1. TiNi14Cu (P4/mmm): DFT-r2SCAN magnetic moment on the titanium atom -0.26 μ_B
2. cerium rhodium silicide (CeRh₂Si) (Cmcm, orthorhombic): DFT-r2SCAN magnetic moment on the cerium atom 0.77 μ_B
3. Zn₂Rh₂CoFeTa₂ (P-4m2, tetragonal): DFT-r2SCAN magnetic moment on the tantalum atom 0.10 μ_B, magnetic moment on the iron atom -1.65 μ_B, magnetic moment on the cobalt atom 1.42 μ_B
4. CsNaPaS3 (P21/m): r2SCAN+rVV10 magnetic moment on the protactinium atom 0.90 μ_B